Task: estimate the r²SCAN result for a substitutional antimony impurity paired with interstitial carbon (Sb_Si–Cᵢ) in diamond cubic elemental silicon (charge 0, Cs symmetry, local vibrational mode: the 2nd highest of 3, mainly a stretch of Si-C).
Answer: harmonic wavenumber 887 cm-1, harmonic wavenumber (64-site cell, one k-point) 881 cm-1, harmonic wavenumber (¹³C in place of ¹²C at the defect's C) 861 cm-1 and harmonic wavenumber (³⁰Si in place of ²⁸Si at a Si 1.77 Å from the defect's C) 882 cm-1

Q: What does rev-vdW-DF2 give for the band of the bend of CH bonded to two C and Hf (mixed with the C-C stretch of CH bonded to two C and Hf; the highest in wavenumber of 5 such; 2 modes per cell) at the reacting site before the step O-H* + O-Hf(C5H5)(NMe2)2* → (O)2Hf(C5H5)(NMe2)* + HNMe2 (earlier: HfCp(NMe2)3 binds at O-H and loses NMe2 as HNMe2) on SiO₂ (amorphous, surface OH: 4.1 nm⁻²) (computational cell 1.5 nm² in area) (remark: such values missed their lab check in r2SCAN+rVV10; one small patch, and a learned potential made the glass)?
A: The harmonic wavenumber (intensity-weighted mean) is 1426 cm-1.